Task: estimate the HISS result for the (100) surface of Ag2Ga2SSe3 in C2 (10.9 Å film).
Answer: conduction band minimum below the vacuum level 4.40 eV

Q: What does r²SCAN+SOC give for the (110) Cu2HgGeSe2Te2 surface in Fmm2, no. 42 (8.9 Å thick layer)?
A: The conduction band minimum below the vacuum level is 4.83 eV.

Q: What does rVV10 give for a 2D sheet of As2O3 in C2, no. 5 (3L)?
A: The conduction band minimum below the vacuum level is 2.69 eV.

Task: estimate the HISS result for the (001) SrAg2Te2 surface in C2/c, no. 15 (10.1 Å thick layer).
Answer: conduction band minimum below the vacuum level 2.79 eV

Q: What does TASK give for the (110) surface of Ba2SeTe in P4/mmm (6.8 Å film)?
A: The conduction band minimum below the vacuum level is 0.97 eV.

Task: estimate the r²SCAN+rVV10 result for the (010) surface of Sc2In2GaN5 in Immm (4.6 Å film).
Answer: conduction band minimum below the vacuum level 3.14 eV

Q: What does HISS give for a neutral Cu vacancy in a sheet of CuF3 (supercell size: 32 atoms)?
A: The conduction band minimum below the vacuum level is 9.29 eV.

Task: estimate the HSEsol result for the (111) Ra2Sn surface in Fm-3m, no. 225 (19.6 Å thick layer).
Answer: conduction band minimum below the vacuum level 2.01 eV

Q: What does HSEsol give for the (100) Cs2AgAuCl2Br4 surface in I4/mmm, no. 139 (3.8 Å thick layer)?
A: The conduction band minimum below the vacuum level is 4.76 eV.

Q: What does HSE06 hybrid DFT give for the (010) RaAg2SnS4 surface in I222, no. 23 (7.2 Å thick layer)?
A: The conduction band minimum below the vacuum level is 3.68 eV.

Task: estimate the r²SCAN+D3(BJ) result for the (010) ordered Ge0.75Si0.25 surface in Pmm2, no. 25 (H-terminated 13.0 Å slab).
Answer: conduction band minimum below the vacuum level 3.63 eV

Q: What does r2SCAN meta-GGA give for the (100) SrCuCo2F8 surface in Cmmm, no. 65 (10.2 Å thick layer)?
A: The conduction band minimum below the vacuum level is 5.87 eV.